compound, symmetry, system, theory, result
Mg4LaSi3, "P4/mmm, #123", -, mBEEF, density of states within about 0.2 eV of the Fermi level 0.289 states/eV per atom
Ta2WSiC4, "P3m1, #156", "biaxial ε∥ = -1.6%, (0001) plane", r2SCAN, "density of states within about 0.2 eV of the Fermi level 0.449 states/eV per atom; energy relative to the unstrained cell 7.215 meV/atom; mean in-plane stress, positive in tension -5.905 GPa"
CrIr3, Pm-3m, -0.75% biaxial strain in the (110) plane, v2-sregTM, density of states within about 0.2 eV of the Fermi level 0.691 states/eV per atom; mean Fermi velocity 5.686 10⁵ m/s; spin polarisation near the Fermi level 43.31 %; largest spin moment on one atom 1.926 μB
Ga2AlPSb2, P3m1, -0.75% uniaxial strain along [1-100], r2SCAN-L, density of states within about 0.2 eV of the Fermi level 0.033 states/eV per atom